Computed values

titanium aluminide in contact with β-Ga2O3(001) | r2SCAN | interfacial energy γ -2.14 J m⁻²